DFT results

At the r2SCAN+rVV10 level, Rb3CeSc2Te6 (C2/m) shows an electron effective mass m$_{e}$* along the b direction of 0.89 m₀, an effective electron mass at 5° to the a* axis of 0.91 m₀ and an electron effective mass in a direction tilted 5 degrees from the c axis of 1.2 m₀. According to r²SCAN, Hf5Ti5Si6 (Amm2) has a reflectance at 450 nm of 53 %, a reflectance at 550 nm of 54 %, a reflectance at 633 nm of 55 % and a reflectance at 650 nm of 54 %. According to r²SCAN, Mg4In15Ga (P4/mmm) has a number of electrons in occupied 4p states per Ga atom of 1.7 and a band center ε_4p − E$_{F}$ of occupied Ga states of -3.65 eV. According to r²SCAN, tetragonal Zn$_{4}$Mg$_{2}$La (No. 139) has an average volume per atom of 19 Å^3/atom.